HSE06 run on Ta11Ru (C2/m), neutral Ta-site vacancy (site 4 of 5), 24-atom cell, Ta-rich (remark: doubtful: it includes the strain energy of another functional's geometry) finished: formation energy E_f = 4.13 eV
r²SCAN-L run on MoCoRhCu (I-4m2) finished: density of states within about 0.4 eV of the Fermi energy = 0.732 states/eV per atom
optB88-vdW run on Pt2PdF9 (P321), neutral interstitial Pt, 36-atom cell, from the pure elements (remark: doubtful: it includes the strain energy of another functional's geometry) finished: formation energy E_f = 1.48 eV
r2SCAN run on In2Al3P5 (C2), (100) surface, 4.4 Å film finished: calculated energy band gap = 1.05 eV
r²SCAN+D3(BJ) run on Hf4NbS10 (C2/m), two-dimensional (2D) nanosheet, 1 layer finished: ΔEf = -1.65 eV atom⁻¹
LDA run on Ta3O7F (Cmmm), (010) slab, 10.7 Å film (remark: doubtful: it includes the strain energy of another functional's geometry) finished: surface energy = 1.52 J/m^2
OFR2 run on Ba2Pd4ZnAs3 (P-4m2), neutral As antisite on the Pd site (site 1 of 3), 30-atom cell, from the pure elements (remark: doubtful: it includes the strain energy of another functional's geometry) finished: formation energy E_f = 1.14 eV
SevenNet-0 (machine-learned potential) run on Zr3In2Al (P4/mmm) finished: elastic stiffness coefficient c44 = 39.54 GPa, VRH Poisson's ratio = 0.404, longitudinal sound velocity vl (polycrystalline) = 4.230 km/s, speed of sound (shear waves, polycrystal) = 1.699 km/s, Debye temperature ΘD from the average sound velocity = 206.4 K